{"compound": "VIr8", "system": "thin (110)-oriented layer, roughly 11 Å in thickness, a {100} face of the cubic parent, outermost iridium substituted with rhodium", "method": "HSE", "electronic density of states near the Fermi level (within about 0.2 eV) [states/eV per atom]": 0.834}
{"compound": "SrY2Ni4Ga2", "space_group": "C2/m", "system": "(001)-oriented surface, t_film = 7.8 Å", "method": "r²SCAN", "mean nearest-neighbour (NN) spacing [Å]": 2.536, "slab thickness between the outermost nuclei [Å]": 5.980, "shortest interatomic distance [Å]": 2.395}
{"compound": "MnPd14Ga", "space_group": "P4/mmm", "system": "Zn substitutional on Pd (site 2 of 5), site fraction 1/28", "method": "AM05", "remark": "doubtful", "total magnetic moment per cell [μB]": 10.47}
{"compound": "CdZn2Se3", "space_group": "P3m1", "method": "HSE", "calculated largest gap near E_F [eV]": 1.915, "calculated electronic gap between occupied and empty levels [eV]": 1.915}
{"compound": "Bi4Sb2Se3Te6", "space_group": "P3m1", "system": "neutral Se on the Te site (site 3 of 6), 60 atoms/cell", "method": "HSE06+D3(BJ)", "calculated largest gap near E_F [eV]": 0.569, "calculated electronic gap between occupied and empty levels [eV]": 0.569}
{"compound": "SnGeSc4Te8", "space_group": "C222", "method": "rSCAN", "m_e* [m₀]": 0.48}
{"compound": "La2Ru2GeSi", "space_group": "P4mm", "system": "neutral Ru vacancy, 24-atom cell, from the pure elements", "method": "r²SCAN", "ΔE_f [eV]": 1.89}
{"compound": "Fe3Pt2Pd", "space_group": "P2/m", "system": "(001) surface, 13.0 Å film", "method": "r²SCAN", "total magnetic moment per atom [μB/atom]": 1.76}